First-principles data

Task: estimate the a dielectric-dependent hybrid with spin–orbit coupling result for Ba0.5Pb0.5Hf0.5Ge0.5O3/BaSnO3 on Ca0.5Pb0.5ZrO3(001).
Answer: VBO (Ba0.5Pb0.5Hf0.5Ge0.5O3 − BaSnO3) 0.664 eV, computed band gap of Ba0.5Pb0.5Hf0.5Ge0.5O3 4.569 eV and computed band gap of BaSnO3 3.337 eV

Task: estimate the r²SCAN+rVV10 with HSE06 band edges result for InP(110) on top of Zn2SnO4(010) [spinel (110)].
Answer: VBO (InP − Zn2SnO4) 1.58 eV and CBO (InP − Zn2SnO4) 0.14 eV

Q: What does r2SCAN give for Hf2Pd on 6H-SiC(0001)?
A: The areal energy density of the interface is 1.25 J/m2.

Q: What does a dielectric-dependent hybrid with spin–orbit coupling give for the β-AlIn0.25Ga0.75O3/β-Ga2O3 heterojunction, strained to β-Ga2O3 (001)?
A: The CBO (β-Ga2O3 − β-AlIn0.25Ga0.75O3) is -0.528 eV, the computed band gap of β-AlIn0.25Ga0.75O3 is 5.706 eV and the computed band gap of β-Ga2O3 is 5.041 eV.

Task: estimate the r²SCAN+rVV10 with HSE06 band edges result for BaNiO3(10-10) on top of NaBiO3(0001).
Answer: VBO (BaNiO3 − NaBiO3) 1.22 eV and CBO (BaNiO3 − NaBiO3) 1.78 eV

Q: What does r²SCAN with HSE06 band edges give for the Ca2In/AlN(0001) interface (remark: this method failed its lab check)?
A: The n-type SBH is 2.12 eV and the p-type SBH is 3.49 eV.

Task: estimate the r²SCAN+rVV10 result for Tl2PtCl6(100) with a ZrRu(100) overlayer.
Answer: minimum interfacial distance 2.38 Å and interfacial dipole energy -0.93 eV

Q: What does r²SCAN+rVV10 with HSE06 band edges give for InGaP2(112) [zincblende (110)] on top of ZnSnP2(110), fit 3 (remark: not checked against measurements)?
A: The VBO (InGaP2 − ZnSnP2) is -0.02 eV and the CBO (InGaP2 − ZnSnP2) is 0.04 eV.

Task: estimate the r2SCAN result for Mo3Ge on H-terminated diamond(111).
Answer: areal energy density of the interface 1.31 J/m2

Task: estimate the r2SCAN result for Pt dopant on the interfacial Ni site of the NiSi(101)/Si(111) contact (1.95×10¹⁴ atoms/cm²) (remark: an idealized interface; this method failed its lab check).
Answer: dopant energy at the interface relative to that in bulk NiSi -0.28 eV and change in n-type Schottky barrier height (doped − undoped) -0.04 eV

Q: What does r²SCAN+rVV10 give for Fd-3m MgAl2O4(110) on Fm-3m SrF2(110)?
A: The separation work is 1.05 J/m2, the minimum interfacial distance is 1.80 Å and the interfacial dipole energy is 1.34 eV.

Q: What does r²SCAN+rVV10 give for P42/nmc HfO2(001) on R-3m RbLaSe2(11-20)?
A: The separation work is 0.94 J/m2, the minimum interfacial distance is 2.34 Å and the interfacial dipole energy is 0.56 eV.